First-principles data

| compound | symmetry | functional | result |
|---|---|---|---|
| VWNi6 | P4/mmm, no. 123 | DFT (r2SCAN) | root-mean-square Fermi velocity 3.75 10⁵ m/s; plasma frequency along a 4.60 eV; plasma frequency along b 4.60 eV; plasma frequency along c 3.08 eV |
| 2H-NbSe2 | P63/mmc | DFT (r2SCAN) | root-mean-square Fermi velocity 2.91 10⁵ m/s; plasma frequency along a 3.35 eV; plasma frequency along b 3.35 eV; plasma frequency along c 2.26 eV; mean plasma frequency within the layers in r2SCAN 3.35 eV |
| Y2AgHg | Fm-3m | DFT (r2SCAN) | root-mean-square Fermi velocity 4.87 10⁵ m/s; plasma frequency along a 4.38 eV; plasma frequency along b 4.38 eV; plasma frequency along c 4.38 eV |
| Y3TaN4 | Cmmm, no. 65 | DFT (r2SCAN) | root-mean-square Fermi velocity 7.78 10⁵ m/s; plasma frequency along a 4.80 eV; plasma frequency along b 5.38 eV; plasma frequency along c 5.09 eV |
| LaRu2Al10 | Cmcm | DFT (r2SCAN) | root-mean-square Fermi velocity 3.75 10⁵ m/s; plasma frequency along a 2.05 eV; plasma frequency along b 2.32 eV; plasma frequency along c 2.25 eV |
| Hf5ZrN3 | C2/m | DFT (r2SCAN) | root-mean-square Fermi velocity 4.84 10⁵ m/s; plasma frequency along a 4.18 eV; plasma frequency along b 3.06 eV; plasma frequency along c 3.57 eV |
| SrCaTiNbO6 | F-43m, no. 216 | DFT (r2SCAN) | root-mean-square Fermi velocity 5.38 10⁵ m/s; plasma frequency along a 3.62 eV; plasma frequency along b 3.62 eV; plasma frequency along c 3.62 eV |
| SrCuGe | P-6m2 | DFT (r2SCAN) | root-mean-square Fermi velocity 5.85 10⁵ m/s; plasma frequency along a 5.58 eV; plasma frequency along b 5.58 eV; plasma frequency along c 2.18 eV |
| Nb5Se4 | I4/m | DFT (r2SCAN) | root-mean-square Fermi velocity 3.46 10⁵ m/s; plasma frequency along a 2.65 eV; plasma frequency along b 2.65 eV; plasma frequency along c 3.62 eV |
| Sc2InN | P6_3/mmc, no. 194 | DFT (r2SCAN) | root-mean-square Fermi velocity 4.66 10⁵ m/s; plasma frequency along a 5.04 eV; plasma frequency along b 5.04 eV; plasma frequency along c 1.88 eV |
| half-Heusler MgPtSb | - | DFT (r2SCAN) | root-mean-square Fermi velocity 8.94 10⁵ m/s; plasma frequency along a 6.35 eV; plasma frequency along b 6.35 eV; plasma frequency along c 6.35 eV |
| Ta5Al3C | P6_3/mcm, no. 193 | DFT (r2SCAN) | root-mean-square Fermi velocity 4.06 10⁵ m/s; plasma frequency along a 2.39 eV; plasma frequency along b 2.39 eV; plasma frequency along c 3.68 eV |